DFT results

Cu in place of one Mo atom 2.4 Å below the Si-terminated hexagonal MoSi2(10-11) surface
functional: rev-vdW-DF2
remark: this method missed its lab check on pure metals
substitution energy (Cu taken from solid Cu, Mo returned to solid Mo): 2.08 eV
segregation energy (from the like site 4.6 Å deep, negative if this site is favored): -0.66 eV

underdense amorphous InGaZnO4 of density 5.53 g/cm³, In atom (bonded to 6 O at 2.07 to 2.49 Å), quenched structure 2, no defects
functional: HSE06 on r2SCAN geometries
remark: such values missed their lab check, which had only other elements; a learned potential made the glass
quadrupole coupling C_Q of ¹¹⁵In: -213 MHz

NO adlayer on Si-terminated CoSi2(111), simulation cell of 1.12 nm² in the surface plane
functional: RPBE//rev-vdW-DF2
remark: not checked against measurements; at best metastable in rev-vdW-DF2; a forced packing, past saturation
mean adsorption energy per adsorbate (negative if bound) (12.6 per nm²): -0.55 eV

non-crystalline In–Ga–Zn oxide with [In]:[Ga]:[Zn] = 1:3:6, Zn atom (bonded to 4 O; 2.70 Å from the defect) at interstitial H (charge +1; as a hydroxyl; nearest metals Zn at 2.5 Å, Zn at 2.7 Å, In at 2.7 Å, Zn at 2.7 Å and Ga at 2.8 Å)
functional: HSE06 on r2SCAN geometries
remark: such values missed their lab check; a learned potential made the glass; includes a lasting rearrangement of the glass
quadrupole coupling C_Q of ⁶⁷Zn: -22.7 MHz

a-In-Ga-O (cation ratio In:Ga = 1:1), O atom (bonded to 2 In and 1 Ga; 2.77 Å from the defect) at interstitial H (charge -1; as a hydroxyl; nearest metals In at 2.6 Å, In at 2.7 Å, Ga at 2.8 Å, In at 2.8 Å and In at 3.0 Å)
functional: DFT-r2SCAN
remark: such values missed their lab check; a learned potential made the glass; the structure isn't a minimum in HSE06; metals trap two of the electrons, and in HSE06 such forms are almost never as stable as charge +1; includes a lasting rearrangement of the glass
quadrupole coupling C_Q of ¹⁷O: 5.29 MHz
field-gradient asymmetry η: 0.49

F interstitial at the coincidence-site-lattice interface between tetragonal WSi2(110) and Ti-terminated TiN(111), most stable interstitial site, one solute atom per 0.71 nm², matched at 4:9 surface cells, rotated by 0.2°, TiN strained by 1.2% and 0.4%
functional: DFT-r2SCAN
remark: not checked against measurements; an idealized interface, with no sites tried inside the TiN
segregation energy from an interstitial site in bulk WSi2 (negative if bound): -4.61 eV

Si0.5Ge0.5(100)-(2×1) slab with one H adsorbed on each atom of the surface dimers, reaction Si-H* + HfCl4 → Si-Cl* + HfHCl3, at a gas pressure of 10 Pa, in a 1.22 nm² simulation cell
functional: transition-state theory on r2SCAN+rVV10
remark: not checked against measurements; one random arrangement of the alloy
Arrhenius activation energy of desorption of the gaseous product (250 °C): 0.55 eV
log10 of the prefactor of desorption of the gaseous product in s⁻¹ (250 °C): 17.3
log10 of the rate constant of desorption of the gaseous product in s⁻¹ (250 °C): 12.0

the gas-phase ion-pair formation e⁻ + SnFI → SnI⁺ + F⁻ + e⁻
functional: CCSD(T)//ωB97X-D3(BJ)
remark: not checked against measurements
thermochemical threshold energy at 0 K: 8.61 eV

perovskite SrHfO3 with 2 Sc substituting for Hf and 1 O vacancy per 8 formula units, most stable configuration found, fully relaxed, Pm symmetry, pseudocubic a ≤ b ≤ c, clamped single-domain values at 0 K
functional: DFT-PBEsol
remark: the same calculation in r2SCAN+rVV10 missed its lab check
lowest principal static permittivity: 23.6
middle principal static permittivity: 28.7
highest principal static permittivity: 29.1

Li4RhH5 (I4/mmm), crystal structure from r2SCAN
functional: DFT-PBEsol
product ρλ of resistivity and mean free path (constant mean free path, along a): 19.5 ×10⁻¹⁶ Ω m²
product ρλ of resistivity and mean free path (constant mean free path, along c): 15.9 ×10⁻¹⁶ Ω m²
product ρλ of resistivity and mean free path (constant mean free path, from the conductivity's mean over directions): 18.1 ×10⁻¹⁶ Ω m²

non-crystalline In–Ga–Zn oxide with [In]:[Ga]:[Zn] = 1:3:2, Ga atom (bonded to 4 O; 3.88 Å from the defect) at interstitial H (charge +1; as a hydroxyl; nearest metals Ga at 2.5 Å, Zn at 2.7 Å, In at 2.8 Å, Ga at 3.4 Å and Ga at 3.4 Å)
functional: DFT-r2SCAN
remark: such values missed their lab check; a learned potential made the glass
quadrupole coupling C_Q of ⁷¹Ga: 15.0 MHz
field-gradient asymmetry η: 0.81

MgCl2(10-14) slab, reaction Mg(CH3CN)* + CH3CN(g) → Mg(CH3CN)2* at a top Mg atom (originally bonded to 5 Cl), lateral cell area of 1.56 nm²
functional: r2SCAN+rVV10
remark: not checked against measurements; a state may be metastable
reaction energy of the ligand's uptake: -0.64 eV

rutile TiO2 with 1 Al_Ti and 1 H_i per 8-f.u. cell, lowest-energy configuration found, (001) film under 0% biaxial strain, space group P1, ideal rutile axes with a ≤ b
functional: DFT (LDA)
remark: not checked against measurements; undoped rutile TiO2 comes out much too soft; includes local shifts around the defects
mean polar displacement of Ti along a: 0.029 Å
mean polar displacement of Ti along b: 0.008 Å
mean polar displacement of Ti along c: 0.046 Å
ionic polarization from formal charges: 8.9 μC/cm²

Σ49 (9-14)[11-2] symmetric tilt grain boundary in bcc Mo
functional: r2SCAN + Landauer transport
remark: this method missed its lab check
specific resistance: 0.853 fΩ m²
mean electron reflection probability: 50.9 %
Landauer conductance per area: 0.5974 ×10¹⁵ S/m²

loss of a C atom from CCN* to the Ir(211) surface, leaving CN* + C*
functional: optB88-vdW//rev-vdW-DF2
remark: the same calculation in rev-vdW-DF2 missed its lab check
activation barrier from the adsorbed reactant: 1.00 eV

a-SiO2 (4.1 OH/nm²), Mo(CO)6 adsorbed on a full inhibitor layer of butyltrihydroxysilane (bound by Si(nBu)(OH)3 + H* → SiC4H11O2* + H2O; 2.8 per nm²), less one molecule per cell,, lateral cell area: 1.45 nm²
functional: transition-state theory on HSE06-D3(BJ)//r2SCAN+rVV10
remark: not checked against measurements; one patch of a glass that a learned potential made; the slab has a lower form; with estimated vibrations
Arrhenius activation energy of molecular desorption (250 °C): 0.73 eV
log10 of the rate constant of molecular desorption in s⁻¹ (150 °C): 7.7
log10 of the rate constant of molecular desorption in s⁻¹ (250 °C): 9.4
log10 of the rate constant of molecular desorption in s⁻¹ (350 °C): 10.5